Task: estimate the PET-OMAD-S (machine-learned potential) result for TiSiC2 (space group R3m).
Answer: elastic constant C11 247.8 GPa, elastic constant C12 112.6 GPa, elastic constant C13 75.73 GPa, elastic constant C33 328.1 GPa and elastic constant C44 -37.54 GPa

Task: estimate the PET-OMat-S (machine-learned potential) result for CaVCrO4 (space group Imma).
Answer: lowest zone-center optical phonon frequency (negative if imaginary) 93.83 cm^-1

Q: What does DFT-PBE give for Ti2PbSnO6 (space group P4mm)?
A: The ΘD (elastic) is 332.2 K.

Task: estimate the GFN1-xTB (tight binding) result for NbMo3S5Se3 (space group P3m1) (remark: doubtful: it relaxed to a cell whose proportions differ from the given one's by over 8%).
Answer: calculated Eg 0.00 eV

Task: estimate the PET-OMat-S (machine-learned potential) result for ZrHfCaSrO6 (space group F-43m) (at 3 gigapascals).
Answer: average volume per atom 13.9 Å3/atom

Q: What does LDA (VWN) give for AgCuSe (copper silver selenide) (space group P4/nmm) (remark: doubtful)?
A: The average DOS within approximately ±0.2 eV of the Fermi level is 0.108 states/eV per atom.

Task: estimate the PBE+D3(BJ) result for NbReS3Se (space group P3m1).
Answer: crystal density 6.834 g/cm³, mean nearest-neighbour distance 2.445 angstrom, cell length a 3.287 angstrom, c 11.79 angstrom and Nb-site bond length averaged over the 6 nearest neighbours 2.512 angstrom

Q: What does EAM (force field) give for NiPtCoFe (space group Pmmm)?
A: The K0 is 185 GPa.

Q: What does DFT (r2SCAN) give for NbO2 (niobium dioxide) (space group I41/amd) (+3% (001) biaxial strain, out-of-plane dimension fixed)?
A: The average DOS within approximately ±0.2 eV of the Fermi level is 0.303 states/eV per atom.

Task: estimate the vdW-DF-cx result for LuScO3 (space group I4/mcm).
Answer: average volume per atom 13.1 Å3/atom

Q: What does PET-OMAD-S+D3(BJ) (machine-learned potential) give for InAl5P6 (space group P3m1)?
A: The heat of formation is -0.44 eV atom⁻¹.

Q: What does DFT (r2SCAN) give for NiPt3Ti4Ge4 (space group R3m) (+3% biaxial strain parallel to (0001)) (remark: doubtful: the k-points may have missed a band edge, or a crossing of bands)?
A: The CBM effective mass is 2.83 mₑ.